Calculated properties

r²SCAN gives Mn5As4 (space group I4/m) a second-order elastic constant C16 of 8.7 GPa. r²SCAN predicts that Mg4ZnIn5 (space group P-1) has a second-order elastic constant C11 of 68.7 GPa, a second-order elastic constant C12 of 40.0 GPa, a second-order elastic constant C13 of 37.3 GPa, a second-order elastic constant C22 of 71.5 GPa, a second-order elastic constant C23 of 36.8 GPa and a second-order elastic constant C33 of 70.1 GPa. r²SCAN+rVV10 gives TaNb2Se4S2 (space group Cm) a second-order elastic constant C44 of 9.4 GPa, a second-order elastic constant C55 of 9.4 GPa, a second-order elastic constant C66 of 58.5 GPa, a second-order elastic constant C15 of -0.7 GPa, a second-order elastic constant C25 of 0.7 GPa and a second-order elastic constant C35 of -0.1 GPa. r²SCAN predicts that Sr3SnRuO7 (space group I4mm) has a second-order elastic constant C11 of 289 GPa, a second-order elastic constant C12 of 61.6 GPa, a second-order elastic constant C13 of 91.3 GPa, a second-order elastic constant C33 of 263 GPa, a second-order elastic constant C44 of 70.3 GPa and a second-order elastic constant C66 of 67.8 GPa. r²SCAN+rVV10 gives elpasolite Cs2LiYCl6 a second-order elastic constant C11 of 42.4 GPa, a second-order elastic constant C12 of 18.3 GPa and a second-order elastic constant C44 of 16.6 GPa. r²SCAN gives MgNi2P (space group Pnma) a second-order elastic constant C11 of 219 GPa, a second-order elastic constant C12 of 109 GPa, a second-order elastic constant C13 of 112 GPa, a second-order elastic constant C22 of 306 GPa, a second-order elastic constant C23 of 96.3 GPa and a second-order elastic constant C33 of 197 GPa. r²SCAN+rVV10 gives CaBr2·4H2O (space group P-1) a second-order elastic constant C11 of 51.8 GPa, a second-order elastic constant C12 of 17.9 GPa, a second-order elastic constant C13 of 12.8 GPa, a second-order elastic constant C22 of 46.0 GPa, a second-order elastic constant C23 of 20.6 GPa and a second-order elastic constant C33 of 48.7 GPa. r²SCAN predicts that YPd4Au3 (space group Pmma) has a second-order elastic constant C11 of 238 GPa, a second-order elastic constant C12 of 115 GPa, a second-order elastic constant C13 of 112 GPa, a second-order elastic constant C22 of 176 GPa, a second-order elastic constant C23 of 128 GPa and a second-order elastic constant C33 of 193 GPa. r²SCAN gives Nb6RuPd (space group Pm-3) a second-order elastic constant C11 of 389 GPa, a second-order elastic constant C12 of 118 GPa and a second-order elastic constant C44 of 62.8 GPa. r²SCAN predicts that TaMoC (space group C2/m) has a second-order elastic constant C46 of -33.7 GPa. r²SCAN gives Hf5Si3 (space group P63/mcm) a second-order elastic constant C11 of 293 GPa, a second-order elastic constant C12 of 110 GPa, a second-order elastic constant C13 of 60.6 GPa, a second-order elastic constant C33 of 284 GPa and a second-order elastic constant C44 of 87.6 GPa. r²SCAN gives La5CuZn4 (space group P4/mmm) a second-order elastic constant C11 of 73.8 GPa, a second-order elastic constant C12 of 40.6 GPa, a second-order elastic constant C13 of 38.7 GPa, a second-order elastic constant C33 of 72.7 GPa, a second-order elastic constant C44 of 31.1 GPa and a second-order elastic constant C66 of 34.4 GPa.